Computed values

monoclinic HfO2 (P21/c), Mg on Hf's site next to Ti on Hf's site, net spin 0 μB at charge 0 and 1 μB at charge -1, in a metastable form at charge -1 by r²SCAN (remark: one charge is never the lowest (negative U); one vibration describes it poorly; the host also self-traps holes; from an extrapolated curve; such barriers missed their lab check, and real ones can be far lower) => nonradiative hole capture barrier in the Marcus approximation, charge state -1 before capture 0.30 eV
gas-phase dissociative ionization e⁻ + NbCl4(OtBu) → NbCl4 + OtBu⁺ (rearranged) + 2 e⁻ by PBE0-D3(BJ)//ωB97X-D3(BJ) (remark: not checked against measurements) => thermochemical threshold E_th(0 K) 9.25 eV
α-gallium nitride, complex formed by a B-on-Ga substitution and a Sc-on-Ga substitution, charge 0, Cs symmetry, local vibrational mode: the highest of 6 by r²SCAN => harmonic vibrational frequency 789 cm^-1, harmonic vibrational frequency with the defect's ¹¹B replaced by ¹⁰B 809 cm^-1
AlClI(ads) → AlI(ads) + Cl(ads) on Al-terminated D023-ZrAl3(110) by harmonic transition-state theory on r²SCAN+rVV10//rev-vdW-DF2 (remark: the same calculation in rev-vdW-DF2 missed its lab check on barriers) => log10 of the forward rate constant in s⁻¹ at 200 °C 8.7, log10 of the forward rate constant in s⁻¹ at 300 °C 9.4, log10 of the forward rate constant in s⁻¹ at 400 °C 9.9, log10 of the reverse rate coefficient in s⁻¹ per surface site at 300 °C, for unit coverages of the reacting species 10.2
otherwise clean GaAs(110), reaction CH3* + H* → CH4(g) (recombinative desorption) at two bonded surface atoms (Ga-CH3 and Bi-H), 1.35 nm² cell by r²SCAN+rVV10 => q_Bader of the reacting Bi atom at the TS -0.10 e, q_Bader of the reacting Ga atom at the TS 0.80 e, q_Bader of the reacting H atom at the TS -0.10 e, q_Bader of the reacting C atom at the TS -0.37 e
reaction TiCpCl3* → Ti(cyclo[CCHCHCHCH])Cl3* + H* on Al-terminated γ-TiAl(110) precovered with 7.3 Cl per nm², supercell area of 1.37 nm² by RPBE//rev-vdW-DF2 (remark: the surface itself rearranges; counts from the reactant's rearranged layer; the top may be too high, as its layer is in a higher form than the reactant's; the search may have missed a lower arrangement of the layer; may include a further rebuilding of the surface; the layer is metastable) => change in transition-state energy from the clean surface, with both energies relative to the gas 0.99 eV
[Sr(C2O4)(OH)(H2O)5]⁻ in aqueous solution, dodecahedral, singlet, ligand bound by 2 carboxyl O; ligand, in any protonation state: oxalate by B3LYP-D4/C-PCM with 12 explicit outer waters => average Sr–O bond distance for coordinated carboxy groups 2.604 Å, d_avg(Sr–OH) 2.548 Å, mean Sr–O(water) bond distance 2.693 Å, count of donated hydrogen bonds to outer-sphere water 11, number of H-bonds accepted from outer-shell waters 10
corundum (alumina), complex formed by a Ga-on-Al substitution and a missing Al atom, charge -2, spin 1/2, about C1 symmetry, nucleus: O with 3 Al at 1.86 to 2.00 Å, with the most spin by DD-PBE0 on HSE06 geometries => isotropic ¹⁷O hyperfine constant A_iso -59.2 MHz, anisotropic part b of the ¹⁷O hyperfine interaction (A∥ = a_iso + 2b) -129 MHz, ¹⁷O quadrupole coupling constant -13.8 MHz, net spin within the atom's Voronoi cell 0.835 electrons
4H-silicon carbide (P6_3mc), complex formed by antisite C on the Si sublattice and a F-on-C substitution, occupying the hexagonal Si and quasi-cubic (k) C sites, and after gaining an electron the hexagonal C and hexagonal Si sites, net magnetization 1 μB in charge state -2 and 0 μB in charge state -3, metastable in charge state -3 by DD-r²SCAN (remark: one charge is never the lowest (negative U)) => transition level ε(2−/3−) measured from the VBM 3.30 eV, transition level ε(2−/3−) measured down from the CBM 0.20 eV
elementary step N2O* → NO* + N* on C6H6-covered Mo(110) with 1.7 preadsorbed C6H6 per nm², supercell area of 1.75 nm² by harmonic transition-state theory on rev-vdW-DF2 (remark: this method missed its lab check on clean surfaces' barriers; the barrier may be too high, as the path starts above the reactants' lowest state; the layer rearranges into a higher form than its reference, and a lower one may exist; a lower path, on which other bonds change too, may exist) => log10 of the reverse rate coefficient in s⁻¹ per surface site at 300 °C, for unit coverages of the reacting species -12.8, decadic logarithm of the reactive sticking coefficient at 300 °C in the absence of blocking by the layer 0.0
Si3N4 (silicon nitride), nitrogen recoil atom, β-Si3N4 structure, on a threefold axis, bonded to 3 Si, 182-atom cell at 0 K by r²SCAN molecular dynamics (remark: not checked against measurements) => mean threshold displacement energy for any lasting damage, over 6 random directions 22.5 eV, mean TDE for producing a Frenkel pair of any atom, not only the struck one, over 6 random directions 25.2 eV, minimum E_d for Frenkel-pair formation over 12 recoil directions, any atom displaced 15.0 eV
β-gallium oxide (C2/m), complex formed by a Hf-on-Ga substitution and a Mg-on-Ga substitution, charge +1, spin 1/2, on the Ga site with 6 O at a mean 2.00 Å and the Ga site with 6 O at a mean 2.00 Å, about C1 symmetry, nucleus: Mg with 6 O at 1.98 to 2.12 Å, part of the defect, 2.12 Å from the atom with the most spin by DD-PBE0 on HSE06 geometries (remark: the isotropic part lacks core polarization) => ²⁵Mg Fermi contact term a_iso 2.08 MHz, b(²⁵Mg) = (A∥ − a)/2 -0.30 MHz
otherwise H-covered Si(001)-2×1, reaction GeH3SiH3(g) → GeH3* + SiH3* (dissociative adsorption) at neighbouring atoms of two dimers in one row (bare Si and bare Si), 2.36 nm² cell by rev-vdW-DF2//r²SCAN+rVV10 (remark: not checked against measurements; other bonds change too; the product isn't quite the equation's) => reaction energy ΔE, separated reactants → product -1.49 eV
non-crystalline In–Ga–Zn oxide with [In]:[Ga]:[Zn] = 3:2:1, O atom (bonded to 3 In; 3.20 Å from the defect) at an O vacancy (charge 0; the missing O was bonded to 2 In and 2 Ga; nearest metals Ga at 1.7 Å, Ga at 1.8 Å, In at 2.0 Å, In at 2.4 Å and In at 3.5 Å) by r²SCAN (remark: not checked against measurements; a learned potential made the glass; includes a lasting rearrangement of the glass; with the core hole its sign may differ) => initial-state ΔBE(O 1s) vs. the O mean in the defect-free film -0.02 eV, initial-state ΔBE(O 1s) vs. the same atom without the defect 0.19 eV
EtSH adsorbed on GaAs(100)-(2×2), ending in As-S pairs, molecular adsorbate, areal density 0.78 nm⁻² by r²SCAN+rVV10 (remark: not checked against measurements) => E_slab+ads − E_slab − E_ads,free -0.62 eV
quartz (silica) (P3_221), complex formed by an Al-on-Si substitution and a H interstitial defect, overall spin moment 1 μB when the defect charge is -1, 0 μB when it is -2 by DD-r²SCAN (remark: one charge is never the lowest (negative U); the pair isn't bound at some charges; one vibration describes it poorly; such barriers missed their lab check, and real ones can be far lower) => classical barrier to electron trapping by the defect in charge state -1, from configuration-coordinate curves 0.01 eV, Marcus barrier for electron capture in charge state -1 0.00 eV, nonradiative hole capture barrier in the Marcus approximation, charge state -2 before capture 2.32 eV
slab model of the tetragonal Hf0.5Zr0.5O2 (110) surface (P42/nmc, free-standing, 2 cation layers), (hkl) relative to a 3.6 Å × 3.6 Å × 5.2 Å cell, planes alternately Hf and Zr, in-plane lattice parameters relaxed, areas from the bulk cut, adsorbate-free by r²SCAN+rVV10 (remark: not checked against measurements; the film left that phase as it relaxed, and what it became depends on the search) => ε_2, the smaller in-plane principal strain relative to bulk (tensile positive) -9.81 %, larger principal in-plane strain with respect to bulk, tensile positive 8.48 %, energy gained by relaxing the in-plane lattice 485.4 meV per cation
reaction SiH3CH3* → CH3* + SiH3* on Ru/Si-terminated CsCl-type RuSi(110) precovered with 13.4 O per nm², supercell area of 0.97 nm² by optB88-vdW//rev-vdW-DF2 (remark: the same calculation in rev-vdW-DF2 missed its lab check on clean surfaces' barriers; the surface itself rearranges; the layer rearranges into a lower form than its reference; it may split as it lands; the layer has a lower arrangement that the search missed; counts from the reactant's rearranged layer; the top may be too high, as its layer is in a higher form than the reactant's; may include a further rebuilding of the surface) => barrier height from the adsorbed reactant to the transition state 3.89 eV
amorphous gallium zinc oxide (1:1 Ga:Zn) with one O replaced by N, at the oxygen site bound to gallium at 1.86 and 1.87 Å and to zinc at 1.93 Å before defect formation by HSE06 (relaxed in HSE06) (remark: a learned potential made the glass; not checked against measurements, and a related check on crystals missed; one site in one model) => transition level ε(+/0) measured down from the CBM 2.09 eV, transition level ε(0/−) measured down from the CBM 1.31 eV, transition level ε(+/−) measured from the VBM 1.47 eV, transition level ε(+/0) measured from the VBM 1.09 eV, transition level ε(0/−) measured from the VBM 1.86 eV
amorphous gallium zinc oxide with an atomic Ga:Zn ratio of 1:2, O atom (neighbours Ga at 1.81 Å (which has 4 O), Zn at 1.93 Å (4 O), Zn at 2.02 Å (5 O), Zn at 2.10 Å (5 O)), undefected host, quenched structure no. 3, broadening width 1 eV, energies corrected to reproduce the experimental peak in ZnO by r²SCAN with half a core hole (remark: such values missed their lab check; a learned potential made the glass) => rising-edge energy at 0.25 Mb in the O K-edge absorption spectrum 532.11 eV, normalized first moment of the O K-edge XAS spectrum over 528–548 eV 539.40 eV, O K-edge NEXAFS peak position (1st of 4) 535.0 eV, O K-edge XAS peak position (peak 2 of 4) 537.2 eV, E_peak (O K-edge absorption, peak 3 of 4) 540.4 eV, O K-edge XAS peak position (4th of 4 peaks) 542.4 eV
(CH3)3CNH2(a) → CH3C(CH3)CH3(a) + NH2(a), HfN(100), Hf/N termination by harmonic transition-state theory on r²SCAN+rVV10//rev-vdW-DF2 (remark: the same calculation in rev-vdW-DF2 missed its lab check on barriers) => log10 of the forward rate constant in s⁻¹ at 200 °C 2.2, log10 of the forward rate constant in s⁻¹ at 300 °C 4.2, log10 of the forward rate constant in s⁻¹ at 400 °C 5.6, log10 of the reverse rate coefficient in s⁻¹ per surface site at 300 °C, for unit coverages of the reacting species -6.5, common logarithm of the reaction probability per molecule striking the surface from the gas at 300 °C -0.7
SiH4 adsorbed on Rh(111) precovered with 1.3 hfac per nm², 1.57 nm² cell, hfac: hexafluoroacetylacetonate by optB88-vdW//rev-vdW-DF2 (remark: the same calculation in rev-vdW-DF2 missed its lab check on clean surfaces; an adsorbed state may be short-lived; only a state on top of the layer, and a chemisorbed one may have been missed; it may split as it lands) => chemisorption or physisorption energy (negative if bound) -0.22 eV
Ru(CO)4(a) → Ru(CO)3(a) + CO(a), RuAl(110), Al/Ru termination by harmonic transition-state theory on rev-vdW-DF2 (remark: this method missed its lab check on barriers; a bond is so stretched that an adsorbate may be little more than its pieces; a ligand is bound by another atom than usual; the barrier may be far too high, as the path may not begin at the reactant's lowest pose; it probably has a faster way to split; the saddle is mainly another motion than the bond's breaking; further bonds break past the saddle) => log10 of the forward rate constant in s⁻¹ at 200 °C 7.1, log10 of the forward rate constant in s⁻¹ at 300 °C 8.5, log10 of the forward rate constant in s⁻¹ at 400 °C 9.4
gas-phase dissociation Ti(OMe)3(OSiMe3)⁺ → Ti(OMe)2(OSiMe3) + OCH3⁺ (rearranged) by ωB97M-V//ωB97X-D3(BJ) (remark: not checked against measurements) => dissociation energy at 0 K 2.35 eV